First-principles data

rhombohedral lanthanum aluminium oxide (R-3c), Arᵢ diffusion, path: the lowest for long-range travel, charge 0
functional: r2SCAN
remark: rough, as the host's stress is far from linear; a rival form or path lies close; it may have changed its form; not checked against measurements
migration barrier at +2% biaxial strain in the (001) plane: 0.828 eV
migration barrier at -1% strain under uniaxial stress along [100] in the most favourable orientation: 0.908 eV
migration barrier at +1% strain under uniaxial stress along [100] in the most favourable orientation: 0.831 eV